interstitial Rh in amorphous Ge2As3Se5, charge -1, Fermi level at mid-gap, mean over cells' lowest sites
functional: HSE06 on r²SCAN geometries
remark: not checked against measurements; a learned potential made the glass; the guest binds to a flaw of the glass in some cells; the glass settled further in some cells
solution energy referenced to the isolated Rh atom: -4.83 eV

amorphous GeS2, one Kr atom, at one cell's lowest site, centred 3.35 Å from the nearest atom of the undisturbed glass, closest contact Kr to S 3.43 Å
functional: r²SCAN on r²SCAN+rVV10 geometries
remark: not checked against measurements; a learned potential made the glass
binding energy of the dissolved species in the host (free gas as zero, negative if bound): 0.05 eV

interstitial Li in amorphous HfSiO4, charge +1, Fermi level at mid-gap, mean over cells' lowest sites
functional: DD-PBE0 on r²SCAN geometries
remark: not checked against measurements; a learned potential made the glass; the glass settled further in some cells
solution energy referenced to the isolated Li atom: -4.58 eV

Ir1 O2 in P4_2/mnm, Cl bound to the O vacancy, Cl next to 3 Ir and 5 O, including the vacancy's formation, Cl taken from HCl with release of H2, removed O referred to the pure element
functional: PBEsol on rescaled r²SCAN geometries
remark: not checked against measurements
solution energy E_sol excluding zero-point energy: 4.04 eV
ΔE_sol (with r2SCAN ZPE correction): 4.07 eV